Simulation summary

When MnNiSb₆ (No. 12) is calculated with DFT (r2SCAN), the plasma frequency ωp is 2.99 eV, the RMS Fermi velocity is 4.45 ×10⁵ m/s, the figure of merit ρ0λ is 26.3 ×10⁻¹⁶ Ω m², the ħω_p,min is 2.92 eV, the ħω_p (max) is 3.10 eV and the resistivity × MFP along the best axis is 24.9 ×10⁻¹⁶ Ω m².

We ran DFT (r2SCAN) on Sc₄CoNi₂Cu (No. 166) and found that its plasma frequency ωp is 2.77 eV, its RMS Fermi velocity is 3.10 ×10⁵ m/s, its figure of merit ρ0λ is 21.6 ×10⁻¹⁶ Ω m², its ħω_p,min is 1.79 eV, its ħω_p (max) is 3.14 eV and its resistivity × MFP along the best axis is 17.0 ×10⁻¹⁶ Ω m².

We ran DFT (r2SCAN) on Mg₃Au₂Ga₄ (No. 12) and found that its plasma frequency ωp is 5.73 eV, its RMS Fermi velocity is 8.91 ×10⁵ m/s, its figure of merit ρ0λ is 14.1 ×10⁻¹⁶ Ω m², its ħω_p,min is 5.23 eV, its ħω_p (max) is 6.07 eV and its resistivity × MFP along the best axis is 12.8 ×10⁻¹⁶ Ω m².

We ran DFT (r2SCAN) on LaY₅Ag₄ (No. 123) and found that its plasma frequency ωp is 3.73 eV, its RMS Fermi velocity is 4.17 ×10⁵ m/s, its figure of merit ρ0λ is 15.5 ×10⁻¹⁶ Ω m², its ħω_p,min is 2.67 eV, its ħω_p (max) is 4.15 eV and its resistivity × MFP along the best axis is 12.5 ×10⁻¹⁶ Ω m².

When RhPt4 (R-3m) is calculated with DFT (r2SCAN), the plasma frequency ωp is 6.82 eV, the RMS Fermi velocity is 4.67 ×10⁵ m/s, the figure of merit ρ0λ is 5.64 ×10⁻¹⁶ Ω m², the ħω_p,min is 5.18 eV, the ħω_p (max) is 7.50 eV and the resistivity × MFP along the best axis is 4.61 ×10⁻¹⁶ Ω m².

When Ba2Zn3Ga5 (Ibam) is calculated with DFT (r2SCAN), the plasma frequency ωp is 4.10 eV, the RMS Fermi velocity is 6.04 ×10⁵ m/s, the figure of merit ρ0λ is 19.1 ×10⁻¹⁶ Ω m², the ħω_p,min is 3.77 eV, the ħω_p (max) is 4.36 eV and the resistivity × MFP along the best axis is 17.2 ×10⁻¹⁶ Ω m².

We ran DFT (r2SCAN) on La8RhCu2 (C2/m) and found that its plasma frequency ωp is 2.51 eV, its RMS Fermi velocity is 2.98 ×10⁵ m/s, its figure of merit ρ0λ is 24.7 ×10⁻¹⁶ Ω m², its ħω_p,min is 2.23 eV, its ħω_p (max) is 2.78 eV and its resistivity × MFP along the best axis is 20.6 ×10⁻¹⁶ Ω m².

When Nb₅W₃ (No. 123) is calculated with DFT (r2SCAN), the plasma frequency ωp is 7.00 eV, the RMS Fermi velocity is 6.05 ×10⁵ m/s, the figure of merit ρ0λ is 6.82 ×10⁻¹⁶ Ω m², the ħω_p,min is 5.73 eV, the ħω_p (max) is 7.56 eV and the resistivity × MFP along the best axis is 5.76 ×10⁻¹⁶ Ω m².

We ran DFT (r2SCAN) on K3Ba2CeO6 (C2/m) and found that its plasma frequency ωp is 0.69 eV, its RMS Fermi velocity is 0.61 ×10⁵ m/s, its figure of merit ρ0λ is 69.9 ×10⁻¹⁶ Ω m², its ħω_p,min is 0.38 eV, its ħω_p (max) is 0.95 eV and its resistivity × MFP along the best axis is 40.2 ×10⁻¹⁶ Ω m².

When YSc₃Hf (No. 51) is calculated with DFT (r2SCAN), the plasma frequency ωp is 2.57 eV, the RMS Fermi velocity is 2.26 ×10⁵ m/s, the figure of merit ρ0λ is 17.8 ×10⁻¹⁶ Ω m², the ħω_p,min is 1.07 eV, the ħω_p (max) is 3.55 eV and the resistivity × MFP along the best axis is 9.78 ×10⁻¹⁶ Ω m².

When Co₄GaAl₃ (No. 47) is calculated with DFT (r2SCAN), the plasma frequency ωp is 4.05 eV, the RMS Fermi velocity is 6.14 ×10⁵ m/s, the figure of merit ρ0λ is 20.0 ×10⁻¹⁶ Ω m², the ħω_p,min is 3.61 eV, the ħω_p (max) is 4.52 eV and the resistivity × MFP along the best axis is 15.5 ×10⁻¹⁶ Ω m².

When Rh₇Ga₃ (No. 12) is calculated with DFT (r2SCAN), the plasma frequency ωp is 3.50 eV, the RMS Fermi velocity is 3.22 ×10⁵ m/s, the figure of merit ρ0λ is 14.1 ×10⁻¹⁶ Ω m², the ħω_p,min is 2.35 eV, the ħω_p (max) is 4.49 eV and the resistivity × MFP along the best axis is 9.20 ×10⁻¹⁶ Ω m².

We ran DFT (r2SCAN) on CaCu2Ga2 (P4/nmm) and found that its plasma frequency ωp is 5.89 eV, its RMS Fermi velocity is 7.63 ×10⁵ m/s, its figure of merit ρ0λ is 11.3 ×10⁻¹⁶ Ω m², its ħω_p,min is 4.36 eV, its ħω_p (max) is 6.52 eV and its resistivity × MFP along the best axis is 9.05 ×10⁻¹⁶ Ω m².

When Ba₃Pd₄P₄ (No. 47) is calculated with DFT (r2SCAN), the plasma frequency ωp is 3.12 eV, the RMS Fermi velocity is 5.35 ×10⁵ m/s, the figure of merit ρ0λ is 28.7 ×10⁻¹⁶ Ω m², the ħω_p,min is 2.68 eV, the ħω_p (max) is 3.76 eV and the resistivity × MFP along the best axis is 20.2 ×10⁻¹⁶ Ω m².

When Sr₂CuH₆ (No. 139) is calculated with DFT (r2SCAN), the plasma frequency ωp is 3.60 eV, the RMS Fermi velocity is 6.74 ×10⁵ m/s, the figure of merit ρ0λ is 27.1 ×10⁻¹⁶ Ω m², the ħω_p,min is 1.86 eV, the ħω_p (max) is 4.21 eV and the resistivity × MFP along the best axis is 20.7 ×10⁻¹⁶ Ω m².

When SrCu₂As₂ (No. 129) is calculated with DFT (r2SCAN), the plasma frequency ωp is 4.61 eV, the RMS Fermi velocity is 6.73 ×10⁵ m/s, the figure of merit ρ0λ is 16.8 ×10⁻¹⁶ Ω m², the ħω_p,min is 2.36 eV, the ħω_p (max) is 5.39 eV and the resistivity × MFP along the best axis is 12.6 ×10⁻¹⁶ Ω m².

When Sr4CaFe5O15 (P4/m) is calculated with r2SCAN+U, the plasma frequency ωp is 3.29 eV, the RMS Fermi velocity is 6.73 ×10⁵ m/s, the figure of merit ρ0λ is 31.7 ×10⁻¹⁶ Ω m², the ħω_p,min is 3.21 eV, the ħω_p (max) is 3.43 eV and the resistivity × MFP along the best axis is 29.4 ×10⁻¹⁶ Ω m².

We ran DFT (r2SCAN) on BaPt₂ZnSn (No. 119) and found that its plasma frequency ωp is 5.12 eV, its RMS Fermi velocity is 6.76 ×10⁵ m/s, its figure of merit ρ0λ is 13.0 ×10⁻¹⁶ Ω m², its ħω_p,min is 3.98 eV, its ħω_p (max) is 5.61 eV and its resistivity × MFP along the best axis is 10.7 ×10⁻¹⁶ Ω m².

When Ca₂Au₃P (No. 25) is calculated with DFT (r2SCAN), the plasma frequency ωp is 4.61 eV, the RMS Fermi velocity is 7.00 ×10⁵ m/s, the figure of merit ρ0λ is 17.9 ×10⁻¹⁶ Ω m², the ħω_p,min is 3.77 eV, the ħω_p (max) is 5.47 eV and the resistivity × MFP along the best axis is 14.1 ×10⁻¹⁶ Ω m².

When MgZr₂Co₂ (No. 71) is calculated with DFT (r2SCAN), the plasma frequency ωp is 3.12 eV, the RMS Fermi velocity is 3.36 ×10⁵ m/s, the figure of merit ρ0λ is 18.2 ×10⁻¹⁶ Ω m², the ħω_p,min is 2.43 eV, the ħω_p (max) is 3.69 eV and the resistivity × MFP along the best axis is 13.9 ×10⁻¹⁶ Ω m².

When SrNi₂Zn (No. 160) is calculated with DFT (r2SCAN), the plasma frequency ωp is 4.26 eV, the RMS Fermi velocity is 4.47 ×10⁵ m/s, the figure of merit ρ0λ is 12.7 ×10⁻¹⁶ Ω m², the ħω_p,min is 2.48 eV, the ħω_p (max) is 4.91 eV and the resistivity × MFP along the best axis is 9.61 ×10⁻¹⁶ Ω m².

We ran DFT (r2SCAN) on ScNi₁₂Sn₃ (No. 123) and found that its plasma frequency ωp is 2.20 eV, its RMS Fermi velocity is 2.04 ×10⁵ m/s, its figure of merit ρ0λ is 25.1 ×10⁻¹⁶ Ω m², its ħω_p,min is 1.69 eV, its ħω_p (max) is 2.41 eV and its resistivity × MFP along the best axis is 20.7 ×10⁻¹⁶ Ω m².

When FePd₅Se (No. 123) is calculated with DFT (r2SCAN), the plasma frequency ωp is 2.54 eV, the RMS Fermi velocity is 2.56 ×10⁵ m/s, the figure of merit ρ0λ is 22.2 ×10⁻¹⁶ Ω m², the ħω_p,min is 2.23 eV, the ħω_p (max) is 2.68 eV and the resistivity × MFP along the best axis is 19.2 ×10⁻¹⁶ Ω m².

When Sc2Ru2Ga (Immm) is calculated with DFT (r2SCAN), the plasma frequency ωp is 3.90 eV, the RMS Fermi velocity is 4.24 ×10⁵ m/s, the figure of merit ρ0λ is 14.9 ×10⁻¹⁶ Ω m², the ħω_p,min is 3.26 eV, the ħω_p (max) is 4.33 eV and the resistivity × MFP along the best axis is 13.6 ×10⁻¹⁶ Ω m².

When YMg₂Au₄Sn (No. 166) is calculated with DFT (r2SCAN), the plasma frequency ωp is 5.52 eV, the RMS Fermi velocity is 8.38 ×10⁵ m/s, the figure of merit ρ0λ is 14.0 ×10⁻¹⁶ Ω m², the ħω_p,min is 5.48 eV, the ħω_p (max) is 5.59 eV and the resistivity × MFP along the best axis is 13.6 ×10⁻¹⁶ Ω m².

We ran DFT (r2SCAN) on Sr₂Au₄Sn₃Bi (No. 115) and found that its plasma frequency ωp is 4.32 eV, its RMS Fermi velocity is 7.07 ×10⁵ m/s, its figure of merit ρ0λ is 19.7 ×10⁻¹⁶ Ω m², its ħω_p,min is 3.58 eV, its ħω_p (max) is 4.64 eV and its resistivity × MFP along the best axis is 17.1 ×10⁻¹⁶ Ω m².

We ran DFT (r2SCAN) on Ta₃Ru₄Ga (No. 123) and found that its plasma frequency ωp is 4.00 eV, its RMS Fermi velocity is 3.45 ×10⁵ m/s, its figure of merit ρ0λ is 11.5 ×10⁻¹⁶ Ω m², its ħω_p,min is 3.94 eV, its ħω_p (max) is 4.10 eV and its resistivity × MFP along the best axis is 9.87 ×10⁻¹⁶ Ω m².

We ran DFT (r2SCAN) on VCr2C2 (Cmcm) and found that its plasma frequency ωp is 2.61 eV, its RMS Fermi velocity is 2.04 ×10⁵ m/s, its figure of merit ρ0λ is 15.8 ×10⁻¹⁶ Ω m², its ħω_p,min is 2.16 eV, its ħω_p (max) is 3.23 eV and its resistivity × MFP along the best axis is 11.1 ×10⁻¹⁶ Ω m².

When HfZn₁₁Al (No. 12) is calculated with DFT (r2SCAN), the plasma frequency ωp is 4.80 eV, the RMS Fermi velocity is 7.65 ×10⁵ m/s, the figure of merit ρ0λ is 18.8 ×10⁻¹⁶ Ω m², the ħω_p,min is 4.45 eV, the ħω_p (max) is 5.27 eV and the resistivity × MFP along the best axis is 15.5 ×10⁻¹⁶ Ω m².

When La₂Mg₄NiRu (No. 38) is calculated with DFT (r2SCAN), the plasma frequency ωp is 2.69 eV, the RMS Fermi velocity is 3.14 ×10⁵ m/s, the figure of merit ρ0λ is 23.0 ×10⁻¹⁶ Ω m², the ħω_p,min is 2.39 eV, the ħω_p (max) is 3.09 eV and the resistivity × MFP along the best axis is 18.3 ×10⁻¹⁶ Ω m².

When MgIn₁₄Sn (No. 38) is calculated with DFT (r2SCAN), the plasma frequency ωp is 6.71 eV, the RMS Fermi velocity is 10.6 ×10⁵ m/s, the figure of merit ρ0λ is 12.4 ×10⁻¹⁶ Ω m², the ħω_p,min is 6.56 eV, the ħω_p (max) is 6.87 eV and the resistivity × MFP along the best axis is 12.2 ×10⁻¹⁶ Ω m².

We ran DFT (r2SCAN) on SrIr4Zn8 (I4/mmm) and found that its plasma frequency ωp is 5.26 eV, its RMS Fermi velocity is 7.21 ×10⁵ m/s, its figure of merit ρ0λ is 13.5 ×10⁻¹⁶ Ω m², its ħω_p,min is 4.33 eV, its ħω_p (max) is 5.67 eV and its resistivity × MFP along the best axis is 12.0 ×10⁻¹⁶ Ω m².